Calculated properties

When Al on Ta's site in amorphous Ta50C25N25 (mean over sites) is calculated with PBEsol on r2SCAN geometries (remark: not checked against measurements; a learned potential made the glass; some hops end in hardly any well; only 1 site gave a value; sites were chosen for an easy hop of the host's atom), the ΔQ relative to Ta self-diffusion (ΔE_m − E_b, vacancy mechanism, E_b > 0 for attraction) is -1.88 eV.
We ran RPBE on r2SCAN geometries on Sb on Ta's site in amorphous Ni50Ta50 (mean over sites) (remark: the same calculation in r2SCAN missed its lab check; a learned potential made the glass; only 2 sites gave a value; sites were chosen for an easy hop of the host's atom) and found that its ΔQ relative to Ta self-diffusion (ΔE_m − E_b, vacancy mechanism, E_b > 0 for attraction) is -0.46 eV.